N on O's site in amorphous In-Ga-Zn oxide (In:Ga:Zn = 5:1:3) (at an O site originally bonded to Ga at 1.79 Å, Zn at 1.88 Å, In at 2.10 Å, Fermi level at the conduction band minimum, against ½N2 and ½O2) was studied in DD-PBE0 (remark: a learned potential made the glass; not checked against measurements, and a related check on crystals missed; a single hole may be bound too weakly; one site in one model), where its energy required to form the defect in charge state 0 equals 4.76 eV.